DFT results

Task: estimate the DFT-LDA result for Cl on the Se site (Cl_Se) (site 2 of 3) in ordered In0.25Ga0.75Te0.25Se0.75 (No. 156) (1-in-12 replacement) (remark: doubtful: the moment doesn't fit the electron count, so bands are partly filled on this k-mesh).
Answer: total spin magnetic moment of the cell 0.555 μB and largest local magnetic moment (spin contribution) 0.123 μB

Q: What does GGA-PBEsol give for the (100) surface of TiPd3 (I4/mmm) (5.8 Å film)?
A: The WF is 4.6 eV.

Q: What does mBEEF give for a two-dimensional crystal of HgGaTeI (No. 156) (layer count 1) (remark: doubtful: it includes the strain energy of another functional's geometry)?
A: The formation enthalpy is -0.4 eV per atom.

Task: estimate the HSE06 hybrid DFT result for a neutral Al vacancy (next to 4 As) in GaAlAsSb (P-4m2) (32-atom cell).
Answer: calculated widest DOS gap near the Fermi level EF 0.838 eV and calculated energy gap between occupied and unoccupied states 0.000 eV

Task: estimate the PET-OMat-S (machine-learned potential) result for LaPt4CuGa2 (No. 12).
Answer: volume per atom 18 Å3/atom

Task: estimate the r²SCAN+SOC result for the SnBr2(0001) surface (No. 176) (8.8 Å thick film) (remark: doubtful: it includes the strain energy of another functional's geometry).
Answer: specific surface energy 0.1 J m⁻²

Task: estimate the HISS result for the (010) surface of Mg2GeO4 (Pbam) (13.5 Å film).
Answer: calculated bandgap 6.2 eV
When Mg2GeO4 (spinel, Fd-3m) is measured, the optical gap is 5.1 eV (film, spectroscopic ellipsometry).

Task: estimate the MACE-MPA-0 (machine-learned potential) result for MnB3 (No. 12).
Answer: Hill-averaged shear modulus GH 174.1 GPa, Hill-averaged Young's modulus 427.5 GPa, Voigt-Reuss-Hill Poisson ratio ν_VRH 0.228, longitudinal wave speed cL in a polycrystal 9.884 km/s, transverse elastic wave velocity in the polycrystal 5.866 km/s and Debye temperature derived from elastic moduli 1003 K